First-principles data

[HSE06 on r2SCAN+rVV10 geometries] GaN in the flat-layer P6_3/mmc-type hexagonal structure (planarity imposed), 16.7% of cation sites occupied by In, on a wurtzite-phase (0001) template at +3% epitaxial strain, single quasirandom Ga40In8N48 supercell (remark: not checked against measurements): anion-aligned VBM shift from the wurtzite film = 0.22 eV, anion-aligned CBM shift from the wurtzite film = 0.29 eV
[ωB97M-V/SMD//B3LYP-D4] wet-chemical oxidation of the Si-C bond in a SiOCH low-k dielectric (Si(OH)2F-CH3 cluster) by aqueous H2O2, 3 additional explicit water molecules, 1 M etchant, stepwise oxidation, alternative to the lowest pathway found (remark: this method missed its lab check; probably too high, as this functional overestimates saddles with a long O-O bond): activation free energy at 25 °C (largest rise from the reactants or any earlier minimum) = 161.2 kJ/mol